Relaxed structures from a DFT study of these cases:
- Ta in place of one N atom in the top plane of the TiN(100) surface
- Ta in place of one N atom 2.1 Å below the TiN(100) surface
- Ta in place of one N atom 4.3 Å below the TiN(100) surface

They can include metastable forms, forms that only their symmetry keeps from distorting, and reference structures, such as a clean host or a free molecule. Many lattices were held, and may come from another functional. Learned potentials proposed many of the starting structures, and made any amorphous part.

A slab (47 N, 1 Ta and 48 Ti atoms), relaxed in rev-vdW-DF2 with the first 32 atoms held:
96
Lattice="8.4645 0 0 0 8.4645 0 0 0 24.1" pbc="T T F"
N 0 0 5.5
Ti 2.116 0 5.5
N 4.232 0 5.5
Ti 6.348 0 5.5
Ti 0 2.116 5.5
N 2.116 2.116 5.5
Ti 4.232 2.116 5.5
N 6.348 2.116 5.5
N 0 4.232 5.5
Ti 2.116 4.232 5.5
N 4.232 4.232 5.5
Ti 6.348 4.232 5.5
Ti 0 6.348 5.5
N 2.116 6.348 5.5
Ti 4.232 6.348 5.5
N 6.348 6.348 5.5
Ti 0 0 7.616
N 2.116 0 7.616
Ti 4.232 0 7.616
N 6.348 0 7.616
N 0 2.116 7.616
Ti 2.116 2.116 7.616
N 4.232 2.116 7.616
Ti 6.348 2.116 7.616
Ti 0 4.232 7.616
N 2.116 4.232 7.616
Ti 4.232 4.232 7.616
N 6.348 4.232 7.616
N 0 6.348 7.616
Ti 2.116 6.348 7.616
N 4.232 6.348 7.616
Ti 6.348 6.348 7.616
N 4.232 -0.001 9.737
Ti 0 2.116 9.722
N 2.115 2.116 9.737
Ti 4.232 2.116 9.722
N 6.349 2.116 9.737
N 0 4.233 9.734
Ti 2.115 4.233 9.721
N 4.232 4.233 9.737
Ti 6.349 4.233 9.721
Ti 0 6.348 9.723
N 2.115 6.348 9.734
Ti 4.232 6.348 9.722
N 6.349 6.348 9.734
N 0 8.464 9.734
Ti 2.115 8.464 9.721
Ti 6.349 8.464 9.721
N 2.118 0.002 11.816
N 6.346 0.002 11.816
N 0 2.116 11.814
N 4.232 2.116 11.805
N 2.118 4.231 11.816
N 6.346 4.23 11.815
N 0 6.349 11.831
N 4.232 6.348 11.814
Ti 0 0.004 11.862
Ti 4.232 0.005 11.858
Ti 2.121 2.116 11.858
Ti 6.343 2.116 11.858
Ti 0 4.229 11.862
Ti 4.232 4.227 11.858
Ti 2.12 6.348 11.862
Ti 6.345 6.348 11.862
Ti 0 2.116 13.897
Ti 4.232 2.116 13.892
Ti 2.093 4.255 13.922
Ti 6.371 4.255 13.922
Ti 0 6.348 13.915
Ti 4.232 6.349 13.897
Ti 2.093 8.442 13.922
Ti 6.371 8.441 13.922
N 4.232 0.001 13.965
N 2.117 2.116 13.965
N 6.347 2.116 13.965
N 0 4.241 13.977
N 4.232 4.231 13.965
N 2.107 6.348 13.977
N 6.357 6.348 13.977
N 0 8.456 13.977
Ti 4.232 0.018 15.939
Ti 2.134 2.116 15.938
Ti 6.33 2.116 15.938
Ti 4.232 4.214 15.938
Ti 0 0.089 15.987
Ti 0 4.143 15.987
Ti 2.205 6.348 15.987
Ti 6.259 6.348 15.987
N 2.149 0.033 16.078
N 6.315 0.033 16.078
N 0 2.116 16.14
N 4.232 2.116 16.098
N 2.149 4.199 16.078
N 6.315 4.199 16.078
N 4.232 6.348 16.14
Ta 0 6.348 17.363

A slab (47 N, 1 Ta and 48 Ti atoms), relaxed in rev-vdW-DF2 with the first 32 atoms held:
96
Lattice="8.4645 0 0 0 8.4645 0 0 0 24.1" pbc="T T F"
N 0 0 5.5
Ti 2.116 0 5.5
N 4.232 0 5.5
Ti 6.348 0 5.5
Ti 0 2.116 5.5
N 2.116 2.116 5.5
Ti 4.232 2.116 5.5
N 6.348 2.116 5.5
N 0 4.232 5.5
Ti 2.116 4.232 5.5
N 4.232 4.232 5.5
Ti 6.348 4.232 5.5
Ti 0 6.348 5.5
N 2.116 6.348 5.5
Ti 4.232 6.348 5.5
N 6.348 6.348 5.5
Ti 0 0 7.616
N 2.116 0 7.616
Ti 4.232 0 7.616
N 6.348 0 7.616
N 0 2.116 7.616
Ti 2.116 2.116 7.616
N 4.232 2.116 7.616
Ti 6.348 2.116 7.616
Ti 0 4.232 7.616
N 2.116 4.232 7.616
Ti 4.232 4.232 7.616
N 6.348 4.232 7.616
N 0 6.348 7.616
Ti 2.116 6.348 7.616
N 4.232 6.348 7.616
Ti 6.348 6.348 7.616
N 2.116 6.348 9.593
N 4.239 0.007 9.737
Ti 2.102 0.072 9.68
Ti 4.231 2.121 9.735
Ti 2.104 4.207 9.74
Ti 4.304 6.334 9.68
Ti 8.44 6.336 9.74
Ti 6.354 8.464 9.735
N 2.11 2.136 9.763
N 6.343 2.11 9.761
Ti 8.455 2.12 9.753
N 4.231 4.227 9.758
Ti 6.352 4.223 9.753
N 8.463 4.23 9.762
N 6.368 6.342 9.763
N 8.459 8.463 9.758
Ti 2.301 6.533 11.508
N 2.106 0.036 11.808
N 4.268 6.338 11.808
Ti 4.24 0.007 11.889
Ti 2.087 2.08 11.897
N 4.218 2.101 11.855
Ti 6.337 2.105 11.9
N 8.443 2.095 11.871
Ti 4.21 4.194 11.91
N 6.328 4.211 11.871
Ti 8.425 4.193 11.881
N 2.111 4.271 11.925
N 0.039 6.343 11.925
Ti 6.312 6.319 11.897
N 6.333 8.45 11.855
Ti 8.426 8.442 11.91
Ta 1.595 5.828 13.584
Ti 4.217 2.004 13.985
N 6.309 2.077 14.033
Ti 8.419 2.058 14.006
Ti 6.29 4.187 14.006
Ti 4.109 6.262 13.984
Ti 2.03 8.341 13.983
N 4.15 8.383 14.017
Ti 6.236 8.449 13.985
N 8.346 0.016 14.066
N 2.064 1.874 14.067
N 4.249 4.114 14.066
N 0.004 4.236 14.068
N 6.106 6.296 14.067
Ti 2.265 3.803 14.221
Ti 8.035 6.497 14.221
Ti 6.28 2.048 16.029
Ti 8.409 4.176 16.046
Ti 4.139 8.371 16.016
Ti 2.035 1.96 16.107
Ti 4.186 4.121 16.089
Ti 2.023 6.255 16.149
Ti 6.193 6.267 16.107
Ti 8.353 8.419 16.089
N 4.183 2.001 16.208
N 8.386 2.046 16.22
N 6.279 4.153 16.22
N 4.13 6.255 16.227
N 2.023 8.362 16.227
N 6.233 8.415 16.208
N 2.064 4.078 16.31
N 8.311 6.296 16.31

A slab (47 N, 1 Ta and 48 Ti atoms), relaxed in rev-vdW-DF2 with the first 32 atoms held:
96
Lattice="8.4645 0 0 0 8.4645 0 0 0 24.1" pbc="T T F"
N 0 0 5.5
Ti 2.116 0 5.5
N 4.232 0 5.5
Ti 6.348 0 5.5
Ti 0 2.116 5.5
N 2.116 2.116 5.5
Ti 4.232 2.116 5.5
N 6.348 2.116 5.5
N 0 4.232 5.5
Ti 2.116 4.232 5.5
N 4.232 4.232 5.5
Ti 6.348 4.232 5.5
Ti 0 6.348 5.5
N 2.116 6.348 5.5
Ti 4.232 6.348 5.5
N 6.348 6.348 5.5
Ti 0 0 7.616
N 2.116 0 7.616
Ti 4.232 0 7.616
N 6.348 0 7.616
N 0 2.116 7.616
Ti 2.116 2.116 7.616
N 4.232 2.116 7.616
Ti 6.348 2.116 7.616
Ti 0 4.232 7.616
N 2.116 4.232 7.616
Ti 4.232 4.232 7.616
N 6.348 4.232 7.616
N 0 6.348 7.616
Ti 2.116 6.348 7.616
N 4.232 6.348 7.616
Ti 6.348 6.348 7.616
Ti 6.413 0.001 9.693
N 2.076 2.145 9.669
Ti 8.391 2.127 9.676
Ti 2.117 4.293 9.695
Ti 4.243 6.271 9.674
Ti 0.01 6.358 9.731
N 4.262 8.425 9.663
Ti 2.111 8.462 9.749
N 0.024 0.014 9.76
Ti 4.233 2.118 9.755
N 6.323 2.11 9.768
N 4.227 4.205 9.768
Ti 6.335 4.219 9.76
N 8.447 4.251 9.759
N 6.368 6.33 9.758
N 2.131 6.372 9.76
Ti 1.778 2.354 11.615
Ti 4.472 8.121 11.602
Ti 0.017 0.027 11.922
N 2.211 0.095 11.866
Ti 6.343 2.128 11.94
N 8.331 2.146 11.895
Ti 4.246 4.224 11.942
N 6.344 4.227 11.903
N 2.078 4.314 11.86
Ti 8.421 4.315 11.936
N 4.261 6.213 11.896
Ti 6.432 6.305 11.938
N 0.047 6.394 11.868
Ti 2.144 6.363 11.92
N 6.432 8.425 11.858
Ta 3.758 1.627 12.462
Ti 2.14 0.025 14.045
N 0.045 0.057 14.039
Ti 6.404 0.076 14.031
Ti 0.049 2.162 14.045
Ti 2.192 4.289 14.031
Ti 0.068 6.418 13.995
N 2.172 6.395 14.039
Ti 4.279 6.396 14.045
N 4.291 0.134 14.088
N 2.25 2.175 14.08
N 0.065 4.294 14.056
Ti 6.41 4.294 14.054
N 6.411 6.414 14.055
N 6.469 2.191 14.168
N 4.306 4.354 14.164
Ti 4.486 2.377 14.501
Ti 0.078 0.057 16.039
Ti 0.085 4.312 16.045
Ti 2.173 6.426 16.039
Ti 6.429 6.434 16.044
Ti 4.29 0.075 16.126
Ti 2.191 2.174 16.124
N 2.183 0.066 16.221
N 6.435 0.06 16.235
N 0.098 2.185 16.24
Ti 6.494 2.178 16.197
N 2.177 4.317 16.235
Ti 4.297 4.378 16.197
N 0.072 6.419 16.188
N 4.301 6.446 16.241
N 6.453 4.337 16.278
N 4.3 2.181 16.518

A slab (47 N, 1 Ta and 48 Ti atoms), relaxed in rev-vdW-DF2 with the first 32 atoms held:
96
Lattice="8.4645 0 0 0 8.4645 0 0 0 24.1" pbc="T T F"
N 0 0 5.5
Ti 2.116 0 5.5
N 4.232 0 5.5
Ti 6.348 0 5.5
Ti 0 2.116 5.5
N 2.116 2.116 5.5
Ti 4.232 2.116 5.5
N 6.348 2.116 5.5
N 0 4.232 5.5
Ti 2.116 4.232 5.5
N 4.232 4.232 5.5
Ti 6.348 4.232 5.5
Ti 0 6.348 5.5
N 2.116 6.348 5.5
Ti 4.232 6.348 5.5
N 6.348 6.348 5.5
Ti 0 0 7.616
N 2.116 0 7.616
Ti 4.232 0 7.616
N 6.348 0 7.616
N 0 2.116 7.616
Ti 2.116 2.116 7.616
N 4.232 2.116 7.616
Ti 6.348 2.116 7.616
Ti 0 4.232 7.616
N 2.116 4.232 7.616
Ti 4.232 4.232 7.616
N 6.348 4.232 7.616
N 0 6.348 7.616
Ti 2.116 6.348 7.616
N 4.232 6.348 7.616
Ti 6.348 6.348 7.616
Ti 4.016 2.332 9.488
N 2.07 2.111 9.741
N 4.238 4.279 9.741
Ti 6.415 8.398 9.717
N 4.254 0.02 9.835
Ti 0.037 2.09 9.753
N 6.328 2.094 9.835
N 0.01 4.213 9.787
Ti 6.397 4.216 9.752
Ti 2.09 4.259 9.75
Ti 0.016 6.332 9.76
N 2.135 6.338 9.787
Ti 4.258 6.311 9.753
N 6.371 6.32 9.786
N 0.028 8.442 9.786
Ti 2.132 8.416 9.752
Ta 4.861 1.486 11.418
Ti 2.214 2.037 11.947
N 0.225 2.058 11.892
N 2.208 4.14 11.894
Ti 4.311 4.135 11.947
N 6.472 4.249 11.933
N 4.291 6.124 11.892
N 0.031 6.317 11.893
N 2.099 8.341 11.933
N 6.367 8.446 11.923
Ti 0.136 4.245 11.952
Ti 2.103 6.212 11.953
Ti 6.408 6.279 11.967
Ti 0.069 8.404 11.967
Ti 6.797 2.313 12.229
Ti 4.035 8.015 12.23
Ti 2.235 4.113 14.026
Ti 0.049 6.3 14.029
Ti 0.162 2.026 14.116
N 2.237 2.022 14.087
Ti 4.332 2.016 14.102
N 4.327 4.111 14.087
N 0.109 4.177 14.103
Ti 6.421 4.202 14.098
N 2.171 6.239 14.103
Ti 4.322 6.186 14.116
N 6.416 6.295 14.09
N 0.053 8.396 14.089
Ti 2.146 8.391 14.098
Ti 6.41 8.403 14.056
N 6.491 2.077 14.198
N 4.271 8.322 14.198
Ti 2.197 2.033 16.094
Ti 6.462 2.06 16.138
Ti 0.103 4.167 16.077
Ti 4.316 4.151 16.094
Ti 2.181 6.245 16.077
Ti 6.436 6.264 16.083
Ti 0.084 8.377 16.083
Ti 4.288 8.351 16.138
N 2.2 4.148 16.24
N 0.082 6.266 16.233
N 0.096 2.04 16.273
N 4.325 2.024 16.257
N 6.44 4.157 16.284
N 4.308 6.252 16.274
N 2.192 8.372 16.284
N 6.436 8.376 16.259
